amorphous InGaZnO4, O atom (neighbours Ga at 1.93 Å (which has 5 O), Zn at 1.93 Å (5 O), Zn at 1.96 Å (3 O), In at 2.54 Å (6 O); 2.88 Å from the defect) at interstitial H (charge -1; as H on metal; nearest metals Zn at 1.6 Å, Zn at 1.7 Å, In at 3.2 Å, In at 3.2 Å and Ga at 3.3 Å) / HSE06 ΔSCF on r2SCAN geometries (remark: not checked against measurements; a learned potential made the glass; usually not the lowest form at this charge; without the cell's charged background, about 0.2 eV higher per unit of positive charge) / ΔBE(O 1s) relative to the O mean in the defect-free film -0.35 eV